First-principles data

Crystal; Symmetry; Case; Method; Remark; Result
bixbyite In₂O₃; -; In-site Mo, charge +1, spin 1, on the In site with 6 O at a mean 2.19 Å, about C2 symmetry, nucleus: Mo with 6 O at 2.01 to 2.16 Å, part of the defect and with the most spin; r2SCAN on HSE06 geometries; "transition-metal guests' couplings missed their lab check; the orbital term is left out, and may be large"; "a_iso for molybdenum-95 75.0 MHz; molybdenum-95 axial hyperfine coupling b (A∥ = a + 2b) -8.47 MHz"
Ni substitution for Al at the (112)[11̄0] symmetric tilt GB in CuAl₂ (θ phase); -; area per solute atom of 0.83 nm²; RPBE; "not checked against measurements; the fracture surfaces are metastable"; Rice-Wang ΔW_sep per solute, no solute migration to a better surface site after cleavage (< 0 embrittling) 0.35 eV
Hf₀.₇₅Zr₀.₂₅O₂ in the tetragonal P42/nmc structure with Gd replacing 6.25% of the cations, charge-balanced by vacancies on 1.56% of the O sites; -; σ = 0, single SQS configuration, Hf₂₃Zr₇Gd₂O₆₃; r2SCAN+rVV10; this method missed its lab check; ΔE relative to the polar Pca2_1 phase 30.5 meV per formula unit
amorphous ternary oxide containing gallium and zinc in a mole ratio of 2 to 1; -; "O atom (bonded to 1 Ga and 2 Zn; 1.60 Å from the defect) at an O vacancy holding two H (charge +2; as one H on metal and a hydroxyl; the missing O was bonded to 2 Ga and 2 Zn; nearest metals Ga at 1.7 Å, Ga at 2.3 Å, Zn at 2.4 Å, Zn at 2.5 Å and Ga at 3.5 Å)"; DFT (r2SCAN); "not checked against measurements; a learned potential made the glass; without the cell's charged background, about 0.2 eV higher per unit of positive charge; with the core hole its sign may differ"; "initial-state O 1s core-level binding energy shift relative to the O average in the defect-free film -0.42 eV; defect-induced initial-state shift in the O 1s binding energy of the same atom 0.69 eV"
HfO₂, tetragonal, S.G. P42/nmc, cation sites 6.25% Mg and 6.25% W; -; σ = 0, single SQS configuration, Hf₂₈Mg₂W₂O₆₄; r2SCAN+rVV10; the tetragonal cell is distorted, and is tetragonal only on average; "average effective coordination number of O 3.1; mean O bond length 2.095 Å"
cation-codoped polar orthorhombic ZrO₂ containing Sr (6.25% of cation sites) and Mo (6.25% of cation sites); -; zero stress, single Zr₂₈Sr₂Mo₂O₆₄ SQS, homogeneous polarization switching via Pbcm, O ions crossing the cation planes; r2SCAN+rVV10; not checked against measurements; "ΔEsw (switching barrier) 108.1 meV per formula unit; ΔE(reversed − initial), same dopant site occupancy 3.6 meV per formula unit; half the switched polarization along c 68.8 μC cm⁻²"
NbAs; I4₁md; suspended (112)-oriented film, 1.13 nm in thickness,, 10 atomic layers thick, inequivalent surfaces, Nb-terminated top covered by an ordered oxygen overlayer at 3.2 atoms nm⁻²; DFT (r2SCAN); "this method missed its lab check on elements' work functions; magnetic here, unlike the bulk, perhaps spuriously"; average work function of the top and bottom surfaces 4.58 eV
WC; P6̄m2; Au diffusion by exchange with a vacancy, on the W sublattice, in a pair with one W vacancy; optB86b-vdW on r2SCAN geometries; "not checked against measurements; activation energies built on it missed their lab check"; "migration barrier within the (001) plane 4.15 eV; upper bound on the migration barrier for three-dimensional diffusion 4.67 eV; highest saddle-point energy for solute jumps, relative to the most stable solute–vacancy pair 3.09 eV"
β-Ga2O3; C2/m; Li on Ga's site next to Zr on Ga's site, charge 0, spin 1/2, on the Ga site with 4 O at a mean 1.84 Å and the Ga site with 6 O at a mean 2.00 Å, about C1 symmetry, nucleus: Zr with 6 O at 1.92 to 2.29 Å, part of the defect, 4.48 Å from the atom with the most spin; r2SCAN on HSE06 geometries; -; "quadrupolar coupling constant of ⁹¹Zr -51.3 MHz; N↑ − N↓ in the atom's Voronoi cell 0.000 electrons"
initially clean Ir(111) after adsorption of 7.9 O atoms per nm²; -; reaction H2O(g) → O(surface) + H2(g), A = 0.76 nm² per surface cell; rev-vdW-DF2//r2SCAN+rVV10; r2SCAN+rVV10 missed its lab check; integral reaction energy at this coverage, averaged from zero coverage 0.72 eV
zincblende SiGe; F4̄3m; vacancy–P defect pair (Va_Si–P_Si), ordered-alloy cell, N↑ − N↓ equivalent to 2 μB with defect charge -1 and 1 μB with defect charge -2; DD-r2SCAN; "the same atoms are lower as another defect; the spin is unsure"; "generalized coordinate change ΔQ, charge states -1/-2 3.31 amu^½ Å; max. atomic displacement, -1/-2 0.20 Å"
AlN; -; vacancy–Sc defect pair (Va_Al–Sc_Al), overall spin moment 3 μB when the defect charge is 0, 2 μB when it is -1; HISS; "the spin is unsure; such values missed their lab check"; "vertical PL energy, conduction band electron captured by the defect at q = 0 3.46 eV; Franck-Condon photoionization energy for electron release from charge -1 5.16 eV; vertical emission energy for radiative capture of a hole by the defect in charge state -1 1.46 eV; vertical hole photoionization energy of the defect in charge state 0 3.16 eV"
an O vacancy near the interface of SiO2 on GaN(1-100); -; 5.4 Å into the amorphous SiO2 from interface 1, at a site bonded to 2 Si; TASK; "one site in one model; the same calculation in HSE06 missed its lab check"; (+2/0) charge transition level above the VBM of GaN 0.55 eV
rutile SnO₂; -; Sn-site Ni, charge +1, spin 1/2, about C2v symmetry, nucleus: O with 1 Ni at 1.91 Å and 2 Sn at 2.09 to 2.11 Å, 2.66 Å from the atom with the most spin, mean of 4 alike; hybrid DFT (HSE06); -; "smallest-magnitude principal value of the ¹⁷O hyperfine tensor 1.55 MHz; oxygen-17 hyperfine interaction tensor eigenvalue with the middle absolute value 2.66 MHz; principal component of A(¹⁷O) with the largest absolute value -12.7 MHz; A_iso^core(¹⁷O) 3.46 MHz"
MoP; P-6m2; Ta migration by the vacancy mechanism, on Mo's site, paired with a vacancy of Mo; DFT (r2SCAN); a structure wasn't relaxed in its final electronic state; "q_Bader(Ta) at the transition state 1.40 e; Ta magnetic moment at the saddle point 0 Bohr magnetons; saddle-point relaxation volume 7.0 Å³; minimum Ta-P distance at the transition state 2.47 Å; minimum Ta-Mo distance at the transition state 3.19 Å"
α-Al₂O₃; -; Zr–Zn defect pair (Zr_Al–Zn_Al), charge +1, spin 1/2, about C1 symmetry, nucleus: Al with 6 O at 1.85 to 2.02 Å, 2.02 Å from the atom with the most spin; PBEsol on HSE06 geometries; the isotropic part lacks core polarization; "isotropic ²⁷Al HFCC -7.81 MHz; axial part b of the aluminum-27 hyperfine interaction (A∥ = A_iso + 2b) 0.49 MHz"